- PdFe5B2 (space group Immm), no spin: hybrid DFT (HSE06) density of states within about 0.4 eV of the Fermi level 0.615 states/eV per atom
- Ti₆W₅Co (space group Immm): DFT (r2SCAN) density of states within about 0.4 eV of the Fermi level 1.031 states/eV per atom
- VMo₃S₇Se (space group Cm): HSE06+D3(BJ) density of states within about 0.4 eV of the Fermi level 0.191 states/eV per atom
- Ga₃B₅N₆Sb₂ (space group Pm): DFT (r2SCAN) (remark: doubtful: it relaxed to a cell whose proportions differ from the given one's by over 8%) density of states within about 0.4 eV of the Fermi level 0.072 states/eV per atom
- HfScIr2 (space group P42/mmc): r2SCAN+rVV10 density of states within about 0.4 eV of the Fermi level 0.659 states/eV per atom, energy relative to the Fm-3m order 5.395 meV/atom
- Lu₈AsP₃Sb₄ (space group I4/mmm), using the Sc₈AsP₃Sb₄ cell parameters: vdW-DF-C09 density of states within about 0.4 eV of the Fermi level 0.137 states/eV per atom
- TiRh4Zn2Ge (space group P4/mmm), P4/mmm order with 100% unlike pairs: DFT (PBEsol) density of states within about 0.4 eV of the Fermi level 0.338 states/eV per atom
- Ba₂FeCu₃Ga₁₀ (space group Cm): GAM density of states within about 0.4 eV of the Fermi level 0.411 states/eV per atom
- ZrMoSi (space group Pnma): optPBE-vdW density of states within about 0.4 eV of the Fermi level 0.486 states/eV per atom
- Sr2NiO2Cl2 (space group I4/mmm), spins alternating (110) planes: DFT (PBEsol) density of states within about 0.4 eV of the Fermi level 0.572 states/eV per atom, largest spin moment on one atom 0.000 μB, energy relative to the ferromagnetic start 24.36 meV per Ni atom
- CoAl₆ (space group R3̄m), FM: DFT (PBEsol) density of states within about 0.4 eV of the Fermi level 0.479 states/eV per atom, spin polarisation near the Fermi level -10.45 %, largest spin moment on one atom 0.538 μB
- Ir₆Al₅Si (space group Cmmm), using the Co₆Al₅Si cell parameters: BLYP density of states within about 0.4 eV of the Fermi level 0.491 states/eV per atom
- ZrTi₃Co₂Ni₂Ge₄ (space group Pm), at 1.5 GPa: SOGGA11 density of states within about 0.4 eV of the Fermi level 0.749 states/eV per atom
- V10CuAu (space group C2/m): WC density of states within about 0.4 eV of the Fermi level 1.095 states/eV per atom
- BiS (space group P3̄m1), under +3.6% shear between [11̄00] and [0001]: DFT (r2SCAN) (remark: doubtful) density of states within about 0.4 eV of the Fermi level 0.136 states/eV per atom
- WAg₁₂ (space group Im3̄): TM density of states within about 0.4 eV of the Fermi level 0.550 states/eV per atom
- MgMnSe₂ (space group P4/mmm), at 5 GPa: DFT-LDA (remark: not the ground state) density of states within about 0.4 eV of the Fermi level 0.468 states/eV per atom, spin polarisation near the Fermi level -30.54 %, largest spin moment on one atom 3.710 μB, magnetocrystalline anisotropy (positive for an easy axis) -0.015 meV/atom, magnetocrystalline anisotropy per volume (positive for an easy axis) -0.138 MJ/m³, orbital moment of the most magnetic element 0.033 μB
- MoTi₃S₄Se₄ (space group P3m1), using the MoSn₃S₄Se₄ cell parameters: r2SCAN+rVV10 density of states within about 0.4 eV of the Fermi level 0.447 states/eV per atom
- CrV₂CN₂ (space group Fmmm), ε_biax = -0.5% in the (001) plane: hybrid DFT (HSE06) density of states within about 0.4 eV of the Fermi level 0.204 states/eV per atom, spin polarisation near the Fermi level 11.68 %, largest spin moment on one atom 2.047 μB
- Nb5CoRu5Pt (space group Imm2): OFR2 density of states within about 0.4 eV of the Fermi level 0.908 states/eV per atom
- NpMn₂Si₂ (space group P4/mmm): DFT-LDA density of states within about 0.4 eV of the Fermi level 1.873 states/eV per atom, spin polarisation near the Fermi level 0.08 %, largest spin moment on one atom 3.024 μB
- VPt2Al4 (space group R-3m): optB88-vdW (remark: not the ground state) density of states within about 0.4 eV of the Fermi level 0.493 states/eV per atom, largest spin moment on one atom 1.976 μB
- VWO₄ (space group Pmc2₁): PBEsol+U density of states within about 0.4 eV of the Fermi level 0.199 states/eV per atom, spin polarisation near the Fermi level 1.97 %, largest spin moment on one atom 1.830 μB
- In4Ga2N3As3 (space group P3m1): WC density of states within about 0.4 eV of the Fermi level 0.144 states/eV per atom
- La₄Bi₃Te (space group P2/c), (100) biaxial strain, ε∥ = +1%, ε⊥ = 0: HISS density of states within about 0.4 eV of the Fermi level 0.269 states/eV per atom, energy relative to the unstrained cell 2.732 meV/atom, mean in-plane stress, positive in tension 1.194 GPa
- TaCo4Ge6 (space group I-42m): hybrid DFT (HSE06) (remark: doubtful: the average over energy may be far from the value at the Fermi level itself, and can even change the other way) density of states within about 0.4 eV of the Fermi level 0.346 states/eV per atom
- TaPt₆Pb (space group Amm2): hybrid DFT (HSE06) density of states within about 0.4 eV of the Fermi level 0.368 states/eV per atom
- TaNb₂MoS₈ (space group Pmm2), at 1 GPa: GFN1-xTB (tight binding) (remark: doubtful: this method may have relaxed the cell to another structure than the given one) density of states within about 0.4 eV of the Fermi level 0.683 states/eV per atom
- Ag₂CoGeSe₄ (space group Pmn2₁), parallel magnetic moments: rev-vdW-DF2 density of states within about 0.4 eV of the Fermi level 0.482 states/eV per atom, spin polarisation near the Fermi level -43.11 %, largest spin moment on one atom 1.964 μB
- Sn2Ti2S3Te5 (space group P3m1): rVV10 density of states within about 0.4 eV of the Fermi level 0.687 states/eV per atom
- NiTaF₆ (space group P4/mmm), ordered, space group P4/mmm, 33% unlike pairs: PBEsol+U density of states within about 0.4 eV of the Fermi level 0.377 states/eV per atom, spin polarisation near the Fermi level 1.93 %, largest spin moment on one atom 1.814 μB, energy relative to the Fm-3m order 303.5 meV/atom
- Bi₂Sn₃P₆ (space group R3m), using the Bi₂Sn₃As₆ cell parameters: MGGAC density of states within about 0.4 eV of the Fermi level 0.204 states/eV per atom